Calculated properties

## monoclinic Mg3Ir2H12 (Cm)
r²SCAN results
energy above hull: 0.0 meV/atom
cohesive energy: 3.19 eV/atom
density: 5.35 g/cm³
formation energy with spin-orbit coupling: -0.401 eV/atom